DFT results

Ca₂SnSe₄ (space group Pbam, orthorhombic); HSE06; calculated energy gap 0.82 eV
P (space group P2/m, monoclinic); r2SCAN+rVV10; shear modulus 23.5 GPa; Young's modulus 57.2 GPa; Poisson's ratio ν 0.22; ρ 2.55 g/cm3; B 23.8 GPa; universal anisotropy index A^U 6.6; vs lab value: P (black, Cmce): bulk modulus 30.4 GPa (298 K, isothermal); P (molecular P4): density 1.82 g/cm³; P (white, I-43m): shear modulus 1.77 GPa, Young's modulus 4.61 GPa, Poisson's ratio 0.335
La₃Co₂Sn₇ (space group Cmmm, orthorhombic); r2SCAN; saturation magnetic polarisation J_s 0.055 T; spin polarization at the Fermi level -26 %
β-NbPt₃; r2SCAN; closest Nb–Pt contact distance 2.73 Å; closest Pt–Pt contact distance 2.77 Å
La3GaO (space group Pm-3m); r2SCAN+rVV10; 450 nm reflectance 62 %; 550 nm reflectance 58 %; 633 nm reflectance 66 %; 650 nm reflectance 66 %
Sc₅SiSe₄ (space group I4/m, tetragonal); r2SCAN; shear modulus 51.7 GPa; Young's modulus 128 GPa; Poisson's ratio ν 0.24; ρ 4.61 g/cm3; B 83.3 GPa; universal anisotropy index A^U 0.55
Rb₃Ag₂CaCl₉ (space group P3̄m1, trigonal); r2SCAN+rVV10; volume 27.3 Å³ per atom
Ca2RhNbO6 (space group P21/c); r2SCAN; energy separation ΔE to the next valence band 0.00 eV
Zr₂AlGe₃ (space group Amm2, orthorhombic); r2SCAN; C11 233 GPa; C12 100 GPa; C13 62.4 GPa; C22 225 GPa; C23 58.0 GPa; C33 171 GPa
YMgCrS₄ (space group Imma, orthorhombic); r2SCAN; m_e* 0.97 m0
hohmannite (Fe₂O(SO₄)₂·8H₂O); r2SCAN+U+rVV10; heat of formation -1.28 eV/atom
HfTi2NiPd3As4 (space group Pm); r2SCAN; volume 16.6 Å³ per atom